DFT results

According to LAK, InGaNSb (space group P3m1) (-2% biaxial strain in the (0001) plane) has a DOS near E_F (about ±0.2 eV) of 0.197 states/eV per atom. According to PBEsol, B1 barium sulfide has a total (electronic + ionic) dielectric constant of 14.5. Experimentally, BaS (Fm-3m) has a static permittivity of 11.3.